DFT results

compound; symmetry; system; functional; result
trigonal Sr2Hg3Pb; P3m1; -; r2SCAN; formation energy -0.56 eV per atom
triclinic NaNbSi2O7·3H2O; P1; -; r2SCAN; volume 9.8 Å³ per atom
monoclinic NaTaSeF4; Cc; -; r²SCAN+rVV10; net magnetic moment 0.00 μB per atom
NaCu2Se2; P42/m; wavelength: 633, thickness: 10; r²SCAN, from the optical spectrum; plasma energy of the free electrons 2.36 eV
tetragonal Na4IrGe; P4/nmm; -; r2SCAN; "phonon-limited resistivity at 300 K along the best direction 10.32 μΩ cm; ratio of the highest to the lowest resistivity by direction 3.92; phonon-limited resistivity at 77 K by Ziman's formula in r2SCAN 2.64 μΩ cm; rise of the phonon-limited resistivity with temperature at 300 K in r2SCAN 0.35 % per K; Drude lifetime of the electrons at 300 K in r2SCAN 27.8 fs; plasma energy in r2SCAN 3.58 eV"
hexagonal LuIrSn; P-62m; -; r²SCAN+rVV10; volume 20.0 Å³ per atom
triclinic K2InAlF8; P1; -; HSE06; theoretical least direct gap 7.61 eV
orthorhombic LiMgSCl; Pmc2_1; -; r2SCAN; theoretical band gap 4.41 eV
monoclinic LiSc(CN2)2; P2/m; -; r²SCAN+rVV10; volume 11.1 Å³ per atom
tetragonal CoNiBe3; I4mm; -; a learned potential, on a structure that the potential relaxed and DFT didn't; "volume by a learned potential, on a structure that it relaxed and DFT didn't 8.52 Å³ per atom; formation energy by a learned potential, on a structure that it relaxed and DFT didn't -0.335 eV per atom; energy above rivals by a learned potential, on a structure that it relaxed and DFT didn't 24 meV per atom"
rhombohedral Co2Ge3Se3; R-3; -; r²SCAN+rVV10; net magnetic moment 0.00 μB per atom
tetragonal SrIr2As2; I4/mmm; -; r2SCAN; "density 10.23 g/cm³; energy above competing phases 29 meV/atom; cohesive energy 5.05 eV/atom; states at Fermi level 0.41 per eV per atom"